compound, space group, case, functional, remark, result, experimental value
orthorhombic sodium tetrafluoroborate, -, -, PBEsol, -, formation energy -2.98 eV per atom, "formation enthalpy = -1844.7 kJ/mol, or -3.1865 eV/atom (298 K)"
Be3InPSb2, P-6m2, on the lattice of Be3InPAs2, revPBE, -, "near-Fermi-level density of states (DOS, window half-width ≈ 0.2 eV) 0.236 states/eV per atom", -
Ti3Zn5, No. 123, -, PBEsol, -, D_calc 6.718 g/cm3; average nearest-neighbour interatomic distance 2.692 Å; a-axis lattice constant 2.783 Å; unit-cell edge length c 15.02 Å; average distance from the Zn site to its first coordination shell 2.795 Å, -
HfTi2VO8, No. 3, -, r2SCAN, -, net spin moment 0.08 μB per atom, -
AgCo, No. 187, -, MACE-MPA-0 (machine-learned potential), -, atomic volume 14.7 Å^3/atom, -
CuGe2N3, No. 36, -1.6% equibiaxial strain in (001), PET-MAD-S 1.6 (machine-learned potential), -, E_strain 6.699 meV per atom; average in-plane stress (σxx + σyy)/2 (tensile > 0) -6.104 GPa, -
ordered Al0.75In0.25N, No. 139, -, MACE-MPA-0 (machine-learned potential), without LO-TO splitting, maximum zone-center phonon frequency (no LO-TO splitting) 671 cm^-1, -
ZnSc2SiO6, No. 87, -, r²SCAN+D3(BJ), -, atomic volume 9.6 Å^3/atom, -